DFT results

1. fluorinated monoclinic HfO2(-111) surface at a F coverage of 18.3 nm⁻², reaction Hf(CH3CN)2* + 4 F* → Hf vacancy + HfF4(CH3CN)2(g) at a top Hf atom (originally bonded to already come out onto the surface, 6.3 Å from its site, and has 6 F), rebuilt surface structure, A_cell = 1.31 nm²: RPBE//r2SCAN+rVV10 (remark: not checked against measurements; the surface has many rebuilt forms, and lower ones may exist; the surface is metastable, as it has a lower form) E_des(etch product) 1.08 eV